* BaMg2Ga6 (Immm), In incorporated on the Ga sublattice (3-fold site), 1 in 24: GGA-PBEsol ΔE_sub 0.54 eV
* SrCuTaS4 (P21/m): GGA-PBEsol polycrystalline shear modulus in the Voigt-Reuss-Hill approximation 7.69 GPa, modulus of elasticity (Hill average) 20.29 GPa, νH 0.318, longitudinal wave speed cL in a polycrystal 2.574 km s⁻¹, transverse sound velocity vt of the polycrystalline aggregate 1.328 km s⁻¹
* AgIn8(1 0 0) slab (I4/mmm), 9.8 Å film: GGA-PBEsol γ_surf 0.46 J/m^2
* V2PdAuS4 (P-3m1), In substituting for V, 1 in 8: HSE total magnetic moment per cell 2.222 μB, largest local spin magnetic moment μ_spin 1.746 μB
* Ga2S5 (C2/m): revM06 theoretical VBM–CBM gap 3.61 eV
* HfRh3B (Pm-3m), Zr substituting for Hf, 1 in 7: r²SCAN+rVV10+SOC ΔE_sub 0.10 eV
* Sb4SiSe8 (F-43m): MN15-L median energy of optical transitions 3.611 eV
* Tl5BiSe4(0 1 0) slab (C2/m), 4.3 Å film: HSE theoretical min. direct gap 2.030 eV
* LaPtIn3 (I4mm): HSE mean density of states in a window of roughly ±0.4 eV centred on EF 0.382 states/eV per atom
* Ta2NbO6 (P42/mnm), Fe substituting for Nb, 1 in 4: r²SCAN (remark: doubtful: the cells may be in different spin or electronic states, so their differences needn't come from the stated change) mean density of states in a window of roughly ±0.4 eV centred on EF 0.219 states/eV per atom
* TaWMo2N4 (C2): SOGGA mean density of states in a window of roughly ±0.4 eV centred on EF 0.512 states/eV per atom
* Sr2Au2Al(1 0 0) slab (Fdd2), 8.1 Å film: r²SCAN mean NN distance 2.805 Å, separation of the film's two opposite outermost atomic planes 7.428 Å, shortest interatomic distance d_min 2.526 Å